crystal & space group & system & theory & result \\
\hline
Ta4FeGe3 & I4/mcm & - & GGA-PBE & a-axis lattice constant 10.11 Å; unit-cell parameter c 4.991 Å \\
HfZr3O8 & Amm2 & +1.5% equibiaxial strain in (010) & GGA-PBEsol & a-axis lattice constant 3.632 Å; unit-cell parameter b 7.073 Å; unit-cell parameter c 10.48 Å; crystal density 7.153 g/cc; mean NN distance 2.064 Å; minimum first-shell distance around Zr 2.057 Å \\